First-principles data

r2SCAN+rVV10 gives a (101) superlattice of rutile TiO2 and ZrO2 (2 and 2 cation planes in turn, stress-free, space group P21/c, the ideal rutile cell's axes) (remark: this method missed its lab check; undoped rutile TiO2 comes out much too soft) a soft-mode frequency along the a axis of 200 cm-1, a soft-mode frequency along the b axis of 83 cm-1, a soft-mode frequency ω<sub>s</sub> in the c direction of 97 cm-1, a soft-mode share of the a-axis lattice permittivity of 0.72, a soft-mode fraction of the ionic dielectric constant along b of 0.36 and a ratio of the soft-mode dielectric strength to the ionic permittivity along c of 0.10.

r2SCAN gives an O atom (bonded to 4 Zn; 2.62 Å from the defect) at interstitial H (charge -1; as H on metal; nearest metals Zn at 1.6 Å, Zn at 1.7 Å, Zn at 3.1 Å, Zn at 3.5 Å and Ga at 3.5 Å) in amorphous GaZnO_x (Ga/Zn = 1/5) (remark: such values missed their lab check; a learned potential made the glass; usually not the lowest form at this charge; includes a lasting rearrangement of the glass) a C_Q(¹⁷O) of 2.48 MHz and an asymmetry η<sub>Q</sub> of the quadrupole coupling tensor of 0.61.

harmonic transition-state theory on optB88-vdW//rev-vdW-DF2 predicts that the Si-terminated HfSi(210) (axes b < c < a) step HfF* + H* → Hf* + HF* (remark: the same calculation in rev-vdW-DF2 missed its lab check on barriers) has a log10 of the reverse reaction rate per site in s⁻¹ at unit coverages and 300 °C of 10.5.

HSE06 predicts that a complex of a C-on-Si antisite defect and a C-on-Si antisite defect in 3C-SiC (No. 216) (minimum-energy configuration at every charge state) (remark: not checked against measurements) has a trace of the relaxation volume tensor for q = +1, E<sub>F</sub> at the VBM of -15.9 Å3, a relaxation volume in charge state +1 with the Fermi level at the conduction band minimum of -16.3 Å3, a biaxial strain coefficient of the defect formation energy ((001) plane, tensile positive), lowest value over all orientations, charge state +1, Fermi energy at the valence-band edge of 262 meV/%, a (dE_f/dε_∥)_max over orientations, (001) biaxial strain, tension positive, q = +1, E<sub>F</sub> = E<sub>VBM</sub> of 326 meV/%, a strain sensitivity of the defect formation energy under [110] uniaxial tensile stress, signed minimum over orientations (q = +1, Fermi level at VBM) of 73 meV/% and a strain coefficient of the formation energy (tension positive) for uniaxial loading along [110] with free lateral relaxation, most positive over orientations, charge +1, Fermi level at E<sub>V</sub> of 223 meV/%.

r2SCAN-D4//rev-vdW-DF2 predicts that solid Ti(C12H21Si)2(NH2) (C12H21Si has SMILES Cc1c(C)c([Si](C)(C)C)[c-](C)c1C) (molecular crystal, space group P-1, 2 formula units per primitive cell) (remark: the same calculation in rev-vdW-DF2 missed its lab check on differences between like compounds) has a magnitude of the static lattice energy (vibrations neglected) of 132.6 kJ mol⁻¹, a ΔH<sub>subl</sub> at 298 K (est., static energy less 2RT) of 127.6 kJ mol⁻¹ and a ΔE<sub>disp</sub> (D4 part of the static sublimation energy) of 95.6 kJ mol⁻¹.

r2SCAN predicts that a Ga atom (bonded to 5 O; 3.12 Å from the defect) at an O vacancy (charge 0; the missing O was bonded to 3 Ga; nearest metals Ga at 1.6 Å, Ga at 1.6 Å, Ga at 2.7 Å, Ga at 3.1 Å and Ga at 3.6 Å) in amorphous Ga<sub>2</sub>O<sub>3</sub> (a-Ga<sub>2</sub>O<sub>3</sub>) (remark: not checked against measurements; a learned potential made the glass; with the core hole its sign may differ) has an initial-state chemical shift of the Ga 1s binding energy from its mean in the defect-free film of -0.12 eV and an initial-state ΔBE(Ga 1s) vs. the same atom without the defect of -0.05 eV.

r2SCAN+rVV10 predicts that the etch step (*Si)SiF3 + H2O(g) → *SiH + SiF3(OH)(g) (H2O breaking the last Si-Si back bond; once the site has reacted with 2 F2) on Si(110):F (1 F per top Si) (1.25 nm² supercell) (remark: its k-points omit Γ, so the gap may be too wide; may include the relief of strain in an etched pit) has a vacuum-aligned highest occupied level of the product slab, free of gaseous products of -7.02 eV and a lowest unoccupied eigenvalue of the reacted slab, referenced to the vacuum level, with no gas-phase products present of -5.01 eV.

LAK ΔSCF on r2SCAN geometries predicts that a Zn atom (neighbours O at 1.94, 1.95 and 1.97 Å; H at 1.69 Å; nearest metal Zn at 2.88 Å; 1.69 Å from the defect) at an O vacancy holding one H (charge +1; as H on metal; the missing O was bonded to 2 In and 2 Zn; nearest metals Zn at 2.0 Å, In at 2.1 Å, Zn at 2.1 Å, In at 2.5 Å and Zn at 2.9 Å) in amorphous InZnO_x (In/Zn = 1/2) (remark: not checked against measurements; a learned potential made the glass; without the cell's charged background, about 0.2 eV higher per unit of positive charge) has a ΔE<sub>B</sub>(Zn 2p) with respect to the pristine-film Zn average of 0.22 eV.

HISS predicts that a Si vacancy close to the SiO<sub>2</sub>/strained Si<sub>0.75</sub>Ge<sub>0.25</sub>(110) interface (in-plane lattice constant of Si) (6.7 Å from interface 1 on the Si<sub>0.75</sub>Ge<sub>0.25</sub> side, at a site with 2 Ge and 2 Si nearest neighbours) (remark: one site in one model; one charge is only metastable; the same calculation in HSE06 missed its lab check) has a (+1/0) charge transition level above the VBM of Si<sub>0.75</sub>Ge<sub>0.25</sub> of -0.01 eV and a (-2/-3) charge transition level above the VBM of Si<sub>0.75</sub>Ge<sub>0.25</sub> of 1.58 eV.

r2SCAN with semicore states predicts that an O atom (bonded to 3 In and 1 Ga at 2.00 to 2.45 Å) in amorphous InGaO_x (In/Ga = 2/1) (quenched structure 3, no defects) (remark: such values missed their lab check; a learned potential made the glass) has a C_Q(¹⁷O) of 1.02 MHz.

HSE06 predicts that an Ag dopant on a Hf site in monoclinic HfO<sub>2</sub> (No. 14) (charge 0, spin 1/2, about C1 symmetry, nucleus: Hf with 7 O at 2.07 to 2.16 Å, 2.07 Å from the atom with the most spin) has a spin density integrated over the atom's Voronoi cell of -0.017 electrons, a spin-up minus spin-down s occupation in the atom's PAW sphere of -0.001 electrons, a p contribution to the site's PAW-sphere spin magnetisation of -0.001 electrons and a N<sub>d</sub>↑ − N<sub>d</sub>↓ in the atom's PAW sphere of -0.017 electrons.

B3LYP-D4/C-PCM gives the second transition state in the aqueous cleavage of the Si-O bond of Si(SiH3)3-OH (a cluster model of silicon) by OH⁻ (3 further explicit waters, etchant at 1 mol/L, associative path; at this point: Si-O breaks) a d(Si–O) for the bond to the leaving group of 2.472 Å and an imaginary frequency (absolute value) of 88 cm-1.

r2SCAN+rVV10//rev-vdW-DF2 gives the reaction Ti(N(CH3)2)3(Cp)* → Ti(N(CH3)2)3* + (Cp)* on Si-terminated C49-TiSi2(021) (axes a < c < b) (remark: this method puts whole depositions too far uphill) an energy of reaction with all species adsorbed separately of -0.73 eV.

r2SCAN on HSE06 geometries gives vanadium (V, which isn't a vacancy) on Mg's site in MgO (Fm-3m) (charge +2, spin 1/2, about D4h symmetry, nucleus: O with 1 V at 1.99 Å and 5 Mg at 2.13 to 2.27 Å, 1.99 Å from the atom with the most spin, mean of 4 alike) an electric quadrupole interaction constant eQV_zz/h of O-17 of -2.00 MHz and a spin density integrated over the atom's Voronoi cell of 0.024 electrons.

DD-PBE0 on HSE06 geometries gives a complex of a N dopant on an O site and an Al dopant on a Hf site in ordered Hf<sub>0.5</sub>Zr<sub>0.5</sub>O<sub>2</sub> (No. 7) (polar orthorhombic phase, Hf and Zr in alternate (001) planes, charge -1, spin 1/2, on the O site with 2 Hf and 1 Zr at a mean 2.11 Å, about C1 symmetry, nucleus: O with 2 Hf at 2.02 to 2.16 Å and 1 Zr at 2.16 Å, 2.69 Å from the atom with the most spin) (remark: this charge is never the stable one) an isotropic hyperfine parameter a for ¹⁷O of -14.8 MHz, a ¹⁷O anisotropic hfi parameter (A∥ − a)/2 of -7.45 MHz, an electric quadrupole interaction constant eQV_zz/h of O-17 of 1.52 MHz and a spin density integrated over the atom's Voronoi cell of 0.044 electrons.

BEEF-vdW on rev-vdW-DF2 geometries gives an ordered monolayer of the thiol C6HF5S (R-SH → RS* + H*, R = pentafluorophenyl, H* on a surface anion) on (001) face of bare monoclinic WO<sub>3</sub> (3.69 × 10¹⁴ molecules/cm², 2 per cell) (remark: not checked against measurements; protons moved, so the layer isn't quite the equation's product) an average reaction energy per adsorbate (uncoated surface and gas as reference, negative = favourable) of -0.63 eV.

PBEsol ΔSCF on r2SCAN+rVV10 geometries gives a Hf atom (in Cl2Hf; bonded to 2 Cl, and to 2 O of the surface) of the adsorbed product of the step O-HfCl3* + H → O-HfCl2* + HCl (earlier: HfCl4 binds at O-H and loses Cl as HCl) on α-cristobalite SiO2(101) with 4.9 single silanols per nm² (coverage 0.61 per nm²) (remark: not checked against measurements; the product may have lower forms; about the mean of a spin-split line; less sure for a transition metal in a compound) a ΔE<sub>B</sub>(Hf 4f7/2) relative to Hf bound to 4 Cl in HfCl<sub>4</sub>(g) of -1.87 eV.

G0W0@ωB97X-D3(BJ)//ωB97X-D3(BJ) gives gaseous Ir(C5Me5) (name: (pentamethylcyclopentadienyl)iridium) (remark: not checked against measurements; a ground state's spin is unsure) a binding energy of occupied level 19, counted from the highest, with levels of like energy grouped of 15.2 eV, a binding energy of occupied level 20, counted from the highest, with levels of like energy grouped of 15.6 eV, a binding energy of occupied level 21, counted from the highest, with levels of like energy grouped of 17.0 eV, a binding energy of occupied level 22, counted from the highest, with levels of like energy grouped of 20.2 eV, a binding energy of occupied level 23, counted from the highest, with levels of like energy grouped of 22.9 eV and a binding energy of occupied level 24, counted from the highest, with levels of like energy grouped of 23.0 eV.

DD-r2SCAN gives interstitial W in zinc-blende GaAs (F-43m) (net spin 2 μB at charge +2 and 1 μB at charge +1) a ΔQ in the one-dimensional configuration coordinate diagram (+2/+1) of 2.93 amu^½ Å and a maximum displacement of any atom between the q = +2 and q = +1 geometries of 0.13 Å.

r2SCAN+rVV10 gives TiF4 adsorbed on bare cubic TaN(100), distorted (coverage 0.65 per nm², intact) (remark: the thin slab distorts; the surface is metastable, as it has a lower form) a shortest bond from adsorbate F to surface Ta of 2.11 Å, a shortest bond from adsorbate Ti to surface N of 2.03 Å and a maximum change in Ti–F bond length upon adsorption of 0.263 Å.

RPBE//rev-vdW-DF2 gives the reaction 5 Ni2Al3(s) + Ni(iPr-dad)2(g) → 11 NiAl(s) + 4 AlN(s) + 8 C(s) + 8 CH4(g) (iPr-dad: 1,4-diisopropyl-1,4-diazabutadiene) (remark: this method missed its lab check, putting depositions too far uphill) a ΔE<sub>elec</sub> of reaction of -14.79 eV, a reaction free energy at 200 °C with each gas at 1 bar of -19.79 eV, a reaction free energy at 300 °C with each gas at 1 bar of -20.68 eV and a reaction free energy at 400 °C with each gas at 1 bar of -21.55 eV.

PBEsol gives antipolar orthorhombic Hf<sub>0.5</sub>Zr<sub>0.5</sub>O<sub>2</sub> (Pbca) with 6.25 cat.% La, 6.25 cat.% Gd and charge-compensating oxygen vacancies (3.12% of O sites) (unstressed, disorder represented by a single Hf<sub>14</sub>Zr<sub>14</sub>La<sub>2</sub>Gd<sub>2</sub>O<sub>62</sub> quasirandom cell) (remark: not checked against measurements) a shortest cell edge in the pseudocubic setting of 5.077 Å, an intermediate pseudocubic lattice parameter of 5.142 Å and a longest edge of the pseudocubic cell of 5.272 Å.

CCSD(T)//ωB97X-D3(BJ) gives the gas-phase proton-transfer reaction Ti(CH<sub>3</sub>O)<sub>2</sub>I<sub>2</sub> + CH<sub>3</sub>OH → Ti(CH<sub>3</sub>O)<sub>3</sub>I + HI (remark: the same calculation in ωB97M-V missed its lab check on transition metals' reaction enthalpies) a heat of reaction ΔH at 298 K of 7.6 kJ mol⁻¹.

LAK on r2SCAN geometries gives a Ga atom (bonded to 5 O; 3.61 Å from the defect) at an O vacancy (charge 0; the missing O was bonded to 1 In and 3 Ga; nearest metals Ga at 1.4 Å, In at 2.0 Å, Ga at 2.3 Å, Ga at 2.6 Å and Ga at 3.5 Å) in a-InGaZnO (In:Ga:Zn = 1:2:1) (remark: such values missed their lab check; a learned potential made the glass) a ⁷¹Ga quadrupole coupling C_Q (eQV_zz/h) of 6.9 MHz.